Computed values

Task: estimate the LDA on rescaled PBEsol geometries result for a foreign Fe atom on the (111) crystal face of platinum in Fm-3m, No. 225 (vicinal (332) face without reconstruction, 12.8 Å terraces separated by close-packed B ledges (triangular microfacets), one ledge-attached Fe adatom per 8.3 Å of ledge).
Answer: magnetic moment of Fe 3.2 μB